Calculated properties

Compound & Symmetry & Case & Method & Remark & Result \\
\hline
amorphous In-Ga-Zn oxide (In:Ga:Zn = 1:4:1) & - & Ga atom (with a share of the trapped electrons; neighbours O at 1.86, 1.88 and 1.90 Å; nearest metal Ga at 2.52 Å; 1.61 Å from the defect) at an O vacancy (charge 0; the missing O was bonded to 3 Ga; nearest metals Ga at 1.6 Å, Ga at 1.7 Å, Ga at 2.4 Å, Ga at 2.8 Å and Ga at 3.2 Å) & LAK ΔSCF on r2SCAN geometries & not checked against measurements; a learned potential made the glass & Ga 2p chemical shift in binding energy, referenced to the average of all Ga sites in the defect-free film -0.17 eV \\
(10-10)-plane 180° domain wall of wz-AgI & - & IDB* (zigzag) inversion domain wall, biaxial strain -3% normal to the polar axis & LDA on r2SCAN+rVV10 geometries & not checked against measurements; the cell's two walls may interact; sensitive to the k-mesh; a lower form on the path isn't counted & domain-wall energy -72.7 mJ/m² \\
Cr(CO)6 adsorbed on fluorinated monoclinic HfO2(-111), with 18.3 F per nm² & - & coverage 0.76 per nm², intact & RPBE-D3//r2SCAN+rVV10 & not checked against measurements; the surface is metastable, as it has a lower form; a bond of the surface opens & adsorption energy E$_{ads}$ (negative = exothermic) -0.30 eV \\
gas-phase dissociation CF3CF2CH3⁻ (much stretched) → C2F5 + CH3⁻ & - & parent molecule: 1,1,1,2,2-pentafluoropropane & ωB97M-V//ωB97X-D3(BJ) & not checked against measurements; the ion is at best metastable & 0 K dissociation energy 3.31 eV \\
YAl$_3$N$_4$ & Cm & Cl$_{N}$, ordered alloy, 2a site coordinated by 4 Al at an average distance of 2.02 Å, under the growth conditions most favorable for this defect, Δμ_Cl = -3.26 eV and Δμ_N = -2.89 eV relative to the elemental phases & r2SCAN with HSE06 band edges & a lower state may be missing; the host itself is unstable; the chemical potentials are unsure; not converged with the cell's size; not checked against measurements & defect formation energy of the +2 charge state for E$_F$ at the valence band edge -4.07 eV; ΔH$_f$ (E$_F$ = E$_{VBM}$ + E$_g$/2) -0.36 eV \\
otherwise clean GaP(001)-2×4 with mixed dimers & - & reaction C2H5* → H* + C2H4(g) (β-hydride elimination; the group's β H atom goes to a surface P atom that is bonded to its site) at the two atoms of one dimer (Ga-C2H5 and bare P), 2.36 nm² cell & r2SCAN+rVV10 & - & product-state bond length of the newly formed H–P bond 1.41 Å \\
amorphous MoO3 with 4.1 OH per nm² (a model of molybdenum's native oxide) & - & reaction MoCl5 → MoCl4* + Cl* at a full inhibitor layer of aniline (bound by aniline + OH* → C6H6N* + H2O; 2.7 per nm²), less one molecule per cell,, 1.46 nm² cell & r2SCAN+rVV10 & not checked against measurements; a structure isn't fully relaxed; from a constrained structure, not a true saddle; one patch of a glass that a learned potential made & saddle-point energy relative to the isolated reactants -0.70 eV; activation barrier from the adsorbed state 1.17 eV; change in transition-state energy on inhibition, inhibited minus uninhibited, most favourable site on each surface 0.07 eV \\
hydrogen-passivated silicon (110) surface outside the reaction site & - & reaction SiH2I2(g) → SiH2I* + I* (dissociative adsorption) at two bonded surface atoms (bare Si and bare Si), periodic surface cell, 1.25 nm² & RPBE//r2SCAN+rVV10 & not checked against measurements & binding energy before reaction (negative if bound) 0.10 eV; product energy referenced to the separated reactants -1.47 eV \\
amorphous Ga-Zn-O with Ga:Zn = 1:1 & - & Zn atom (neighbours O at 1.88, 1.97 and 2.03 Å; nearest metal Ga at 2.74 Å; 1.54 Å from the defect) at an O vacancy (charge +1; the missing O was bonded to 2 Ga and 1 Zn; nearest metals Zn at 1.5 Å, Ga at 1.8 Å, Ga at 3.0 Å, Ga at 3.1 Å and Ga at 3.3 Å) & LAK on r2SCAN geometries & a learned potential made the glass; this form is never the stable one in HSE06 & s-orbital spin population in the atom's PAW sphere 0.036 electrons; p component of the local spin magnetization in the PAW sphere 0.039 electrons; d-projected spin population within the atomic PAW sphere 0.012 electrons \\
wurtzite gallium(III) nitride & - & (Al$_{Ga}$ + N$_{i}$) complex, charge -1, C1 symmetry, local vibrational mode: the 7th highest of 8, in a phonon gap & DFT-r2SCAN & - & mode kinetic energy fraction on N at 1.93 Å from the defect Al atom (lower value of 2 such neighbors) 0.03; polar angle θ of the displacement relative to c (defect Al) 63 ° \\
the gas-phase dissociation Pt(OAc) → Pt + OAc & - & - & r2SCAN-D4//ωB97X-D3(BJ) & not checked against measurements; a ground state's spin is unsure & bond dissociation energy at 0 K 2.91 eV \\
gaseous TiCpF & - & name: (cyclopentadienyl)fluorotitanium & CCSD(T)//ωB97X-D3(BJ) & not checked against measurements; a ground state's spin is unsure & adiabatic electron affinity E$_{ea}$ 0.39 eV; vertical detachment energy (VDE) of the anion 0.41 eV \\
Si-O scission by OH⁻(aq) in SiF$_3$-OSi(CH$_3$)$_3$ (silylated oxide/low-k cluster model) & - & 3 added explicit waters, c(etchant) = 1 mol/L, along the associative path & ωB97M-V/SMD//B3LYP-D4 & this method missed its lab check & ΔE$_{elec}$ of the reactant complex vs. separated reactants -24.4 kJ/mol; ΔE$_{elec}$ of the first intermediate (adduct) vs. separated reactants -145.8 kJ/mol; ΔE$_{el}$(TS2, Si–O formation) vs. separated reactants -111.8 kJ/mol; ΔE$_{elec}$ of INT2 (adduct) vs. separated reactants -118.9 kJ/mol; E$_{rel}$ of TS3 (2 H transfers, electronic energy, zero at isolated reactants) -75.9 kJ/mol; electronic energy of the third intermediate (an adduct) with respect to the isolated reactants -105.9 kJ/mol \\
densified amorphous SiO2 & - & one CO molecule, at one cell's bottleneck, in a ring of 9 Si and 9 O atoms, centred 2.12 Å from the nearest atom of the undisturbed glass, closest contact C to O 2.38 Å & PBE0-D3(BJ) on r2SCAN+rVV10 geometries & not checked against measurements; the glass is a bond-switching model & activation energy for permeation, from the gas phase to the top of the easiest path through the glass 2.04 eV; overall diffusion barrier along the optimal minimum-energy path (MEP) through the glass, referenced to the lowest-energy site 1.98 eV \\
regular In-O bonding site near the all-amorphous interface of Al$_2$O$_3$ on In$_3$GaZn$_2$O$_8$ & - & 3.3 Å into the amorphous In3GaZn2O8 from interface 2, total charge 0, reaction: among the atoms of In-O + HF, a step that breaks Zn-O and O-H and forms Zn-O, Zn-O and O-H & r2SCAN+rVV10 & one path at one site in one model; a more direct path may be much lower; not checked against measurements & ΔE$_{TS}$ vs. neutral site + HF(g) 0.03 eV \\
CH$_3$I on Ru(0001) & - & - & RPBE//rev-vdW-DF2 & the same calculation in rev-vdW-DF2 missed its lab check & E$_{ads}$ (negative if bound) -0.46 eV; formation energy E$_f$ with respect to gaseous CH$_4$, HI and H$_2$ 0.28 eV \\